| Formula | System | Theory | Remark | Most stable charge state [e] |
|---|---|---|---|---|
| excess Mg atom in non-crystalline Si2N2O | EF = (E_VBM + E_CBM)/2 | DD-PBE0 on r2SCAN geometries | not checked against measurements; a learned potential made the glass; no lower charge was tried; the guest binds to a flaw of the glass in some cells | 0.00 |
| Na atom dissolved interstitially in amorphous SiBCN with 8% H content | EF = (E_VBM + E_CBM)/2 | r2SCAN+rVV10 on r2SCAN geometries | not checked against measurements; the glass is a bond-switching model; the guest binds to a flaw of the glass in some cells | 1 |